Calculated properties

crystal; case; theory; remark; result
Mg replacing Ga, plus added H, near the interface of an amorphous SiO2 layer on amorphous InGaZnO4; 2.7 Å from interface 1 on the amorphous InGaZnO4 side; DFT (r2SCAN); "one site in one model; one charge is only metastable; the glass itself may hold the carrier; the same calculation in HSE06 missed its lab check"; (+1/0) charge transition level above the VBM of amorphous InGaZnO4 -0.27 eV
an O vacancy with 2 N in place of 2 O beside it near the interface of amorphous Al2O3 on amorphous InGaZnO4; 6.4 Å into the amorphous InGaZnO4 from interface 1; HISS; "one site in one model; a nearby site is lower; a lower state of another sort isn't counted; includes a wider rearrangement of the stack; an unsure charge correction; the same calculation in HSE06 missed its lab check"; (+6/+5) charge transition level above the VBM of amorphous InGaZnO4 1.60 eV
C on O's site with added H near the interface of amorphous HfO2 on amorphous InGaZnO4; 3.1 Å into the amorphous InGaZnO4 from interface 1; DFT (r2SCAN); "one site in one model; a metastable level in HSE06; the glass itself may hold the carrier; the passivant doesn't stay bonded at the defect; includes a wider rearrangement of the stack; its depth differs with its charge; the same calculation in HSE06 missed its lab check"; (0/-1) charge transition level above the VBM of amorphous InGaZnO4 1.45 eV